formula	symmetry	case	functional	mean transverse strain ε_trans [%]
4H-Cu	-	+1.5% uniaxial strain along [11-20]	DFT (LDA)	-0.536
delta′-NNb	P6₃/mmc	+1.6% uniaxial strain along [0001]	DFT-PBEsol	-0.331